* SiO2/Si(001) interface, added F atom (bonded to 1 Si at 1.58 Å; 3.0 Å into the amorphous SiO2 from the interface) at a regular Si-Si bond with added 2 F (charge 0; 1.1 Å into the amorphous SiO2 from the interface) in a stack: DFT-HSE06 (remark: one small model of the interface; atoms move off their sites) F IAO charge (ground state) -0.54 e